Computed values

* vitreous ZrO<sub>2</sub>, reaction Zr-O + H2O → Zr-OH + H-O of one molecule with one Zr-O bond, at one 2.02 Å bond picked as typical, with the attacked Zr bonded to 7 O, and the leaving O to 3 Zr at angles of 107° and 145° to the bond, at the transition state: r2SCAN+rVV10 (remark: a learned potential made the glass; other bonds change too; the attacked bond doesn't fully break) Bader charge on the attacked Zr atom 2.66 e, leaving O Bader charge -1.29 e, Bader charge on the O atom of the molecule -1.32 e, Bader charge of the transferred hydrogen 0.60 e
* amorphous Zr2Al2O7, reaction Zr-O + HF → Zr-F + H-O of one molecule with one Zr-O bond, at one 2.03 Å bond picked for a low transition state, with the attacked Zr bonded to 7 O, and the leaving O to 1 Al and 2 Zr at angles of 104° and 129° to the bond, before the molecule comes: r2SCAN+rVV10 (remark: a learned potential made the glass) Bader charge on the attacked Zr atom 2.66 e, leaving O Bader charge -1.46 e